Computed values

When Mo(CO)6 adsorbed on a full inhibitor layer of 1-octanethiol (bound by OctSH + OH* → C8H17S* + H2O; 4.5 per nm²) on amorphous Al2O3 with 7.2 OH per nm² (1.11 nm² cell) is calculated with transition-state theory on optB88-vdW//r²SCAN+rVV10 (remark: not checked against measurements; one patch of a glass that a learned potential made; the slab has a lower form; with estimated vibrations), the log10 of the rate coefficient for molecular desorption in s⁻¹ at 150 °C is 10.4, the log10 of the rate coefficient for molecular desorption in s⁻¹ at 250 °C is 11.6 and the log10 of the rate coefficient for molecular desorption in s⁻¹ at 350 °C is 12.3.